Calculated properties

Y$_3$Au$_2$Zn$_9$ [Immm, #71]
functional: DFT-r2SCAN
elastic constant (C11): 162 GPa
elastic constant (C12): 77.0 GPa
elastic constant (C13): 49.2 GPa
elastic constant (C22): 120 GPa
elastic constant (C23): 71.3 GPa
elastic constant (C33): 172 GPa

C$_8$H$_{12}$BClN$_4$Se$_2$Zn [P$\bar{1}$, #2]
functional: r2SCAN+rVV10
mean Bader basin volume (Cl): 35.2 Å³

SrCaFe(PO$_4$)$_2$ [P$\bar{1}$, #2]
functional: r2SCAN+U
electron effective mass: 29.00 m_e

Mg$_3$Pd$_{12}$Bi [P4/mmm, #123]
functional: DFT-r2SCAN
absorption of a small sphere in water (400 to 700 nm): 15 μm²/μm³
absorption of a small sphere in water (700 to 1350 nm): 4.6 μm²/μm³